HInS (P-1, triclinic) | mBEEF (remark: doubtful: it includes the strain energy of another functional's geometry) | formation energy from the elements: -0.43 eV per atom
MgAsP (C222), 2 + 2 superlattice | SG4 | Debye temperature Θ$_D$ from the average sound velocity: 265.4 K
AgCuAuI2Br2 (P-4), 2 + 2 superlattice | WC | formation energy from the elements: -0.25 eV per atom
Li$_2$NbO$_4$Ta (P-6m2, hexagonal), 3/3 superlattice | PBEsol | V/N: 9.4 Å³ per atom